First-principles data

A Nd-on-Ag substitution in tetragonal SnMgAg₂S₄ [P4̄2m, no. 111] (in the growth that favours it most) was studied in r2SCAN with HSE06 band edges (remark: further charges may be stable), where its formation energy with Fermi level in mid gap equals 1.98 eV. Within r2SCAN with HSE06 band edges, a H interstitial in monoclinic Ga₄SiO₈ [C2/m, no. 12] (in the growth that favours it most) (remark: further charges may be stable) is found to have a formation energy with Fermi level in mid gap of 0.59 eV. Within r2SCAN+rVV10 with HSE06 band edges, O on As's site in InGaAs2 [I-42d] (in the growth that favours it most) (remark: further charges may be stable) is found to have a formation energy with Fermi level in mid gap of 1.97 eV. A F-on-O substitution in rhombohedral BiScB₂O₆ [R3̄, no. 148] (in the growth that favours it most) was studied in r2SCAN with HSE06 band edges (remark: further charges may be stable), where its formation energy with Fermi level in mid gap equals 1.26 eV.